Simulation summary

Formula & Symmetry & Functional & Result \\
\hline
Sc2Ni2Si3 & Cmcm & r²SCAN & orbital-resolved DOS at E$_{F}$ for Sc 3d (eV⁻¹ per Sc atom) 0.54; orbital-resolved DOS at E$_{F}$ for Ni 3d (eV⁻¹ per Ni atom) 0.51; orbital-resolved DOS at E$_{F}$ for Si 3p (eV⁻¹ per Si atom) 0.22 \\
UOs4P12 & Im-3 & r²SCAN & cell volume per atom 16 A^3/atom \\